Crystal	Symmetry	Case	Theory	Result
BeCl6GeKNa	R3	biaxial ε_∥ = -2%, (0001) plane	DFT-HSE06	computed smallest direct gap 5.435 eV; energy relative to the unstrained structure 1.409 meV per atom; average of the two in-plane principal stresses (tension taken as positive) -0.349 GPa
AlIn5P6	Pm	biaxial ε_∥ = +2.25%, (010) plane	PBE0-1/3	computed smallest direct gap 2.503 eV
elpasolite Cl6Cs2NaSc	-	-	DD-r2SCANH	computed smallest direct gap 7.701 eV
AsO6Y3	R-3	-	vdW-DF2	computed smallest direct gap 2.950 eV
Mg5SSeTe3	R3m	uniaxial ε_[1-100] = +2.4%, ε_⊥ = 0	optB88-vdW	computed smallest direct gap 1.753 eV
Cl3PbRb	R-3	biaxial ε_∥ = +1.6%, (11-20) plane	DFT-HSE06	computed smallest direct gap 4.778 eV; energy relative to the unstrained structure 0.729 meV per atom; average of the two in-plane principal stresses (tension taken as positive) 0.223 GPa
Hg3Be2S5	R3m	-1% uniaxial strain along [0001]	DFT-PBEsol	computed smallest direct gap 0.196 eV
Se3Zr	Cmcm	biaxial ε_∥ = -2%, (010) plane	HSE06+D3(BJ)	computed smallest direct gap 1.079 eV
CH7Ga3O	P-1	at 1.5 GPa	rVV10	computed smallest direct gap 2.457 eV
antiperovskite HLi3Se	-	-	DD-RSH-CAM	computed smallest direct gap 5.597 eV
LaMoO6Sb	P312	-	DFT (LDA)	computed smallest direct gap 1.058 eV
C2H12N12O4	C2/c	-	DD-r2SCANH	computed smallest direct gap 5.104 eV
AlAs6BGa4	P3m1	-	evGW@r2SCAN	computed smallest direct gap 0.766 eV
AsCl5	P63/mmc	-	HSE06+D3	computed smallest direct gap 2.735 eV
Al2As2Ca	P6_3/mmc	-	HSE03	computed smallest direct gap 1.603 eV
Al8C2OS7	Cm	-	DFT-r2SCAN	computed smallest direct gap 2.593 eV
AsHSr	R3m	-	WC	computed smallest direct gap 1.512 eV
BaS4Ti	C2/c	-	WC	computed smallest direct gap 1.467 eV
Rb2CdTiO4	I-4	-	DFT-PBEsol	computed smallest direct gap 3.229 eV
HgMg2S5Zn2	I-4m2	constrained to the Mg2HgZn2Se5 lattice	DFT-HSE06	computed smallest direct gap 2.075 eV
Ag2AlBr6Na	Fm-3m	-	DFT (LDA)	computed smallest direct gap 0.570 eV
C6Cl2N2S4	P2_1/c	-	HSEsol	computed smallest direct gap 1.405 eV
Sn2Cd6S7Se	P3m1	-	TASK	computed smallest direct gap 1.963 eV
Be2Mg3Se4Te	R3m	-	rMGGAC	computed smallest direct gap 2.400 eV
Al5Bi7Ga2	R3m	constrained to the Ga2Al5Sb7 lattice	DFT-HSE06	computed smallest direct gap 0.229 eV
C6H5PO3	P2_1/m	at a pressure of 1 GPa	DFT (LDA)	computed smallest direct gap 2.551 eV
Mg2Hg2S3Se	R3m	-	DFT-r2SCAN	computed smallest direct gap 0.799 eV
Hf2Pt2S3Se5	P3m1	-2% [1-100] uniaxial strain	HSE06+D3	computed smallest direct gap 1.661 eV; energy relative to the unstrained structure 4.045 meV per atom; tension-positive uniaxial stress -2.758 GPa
C9H8INO2S	P-1	at a pressure of 6 GPa	r2SCAN50+SOC	computed smallest direct gap 5.770 eV
BrCl5Cs2Ge	I4mm	+3% [001] uniaxial strain	r2SCAN+D3(BJ)	computed smallest direct gap 2.418 eV
AlGa4P5	R3m	biaxial ε_∥ = +2.4%, (0001) plane	DFT (LDA)	computed smallest direct gap 1.093 eV
CdMgS2	Cm	-	DFT-HSE06	computed smallest direct gap 3.167 eV